Formula; Space group; Theory; Remark; Formation energy per atom [eV per atom]
monoclinic Cd2Si2As3I3; Cm, #8; MACE-MPA-0 (machine-learned potential); doubtful: it includes the strain energy of another functional's geometry; -0.12